Calculated properties

Crystal	Symmetry	System	Functional	Result
Co8In(001)	I4/mmm, No. 139	7.1 Å thick film	PBEsol	net magnetic moment μ 1.45 μB per atom
FeMg6MnO8	P4/mmm, No. 123	point defect N_O (next to 6 Mg), 1 out of 16	HISS	total magnetization of the cell 1 μ_B; largest single-site spin moment (m_max) 4.373 μ_B